{"compound": "RbAuZn2", "space_group": "R3m", "method": "DFT-r2SCAN", "E_form [eV atom⁻¹]": -0.24}